DFT results

When LaCuO3 (R-3c) (gap: HSE06, wavelength: 400, period: 110, width: 33, height: 164) is calculated with Meep, on r2SCAN+U with the gap of HSE06, the wire-grid extinction ratio at 400 nm is 27.8 dB and the wire-grid transmittance at 400 nm is 66 %.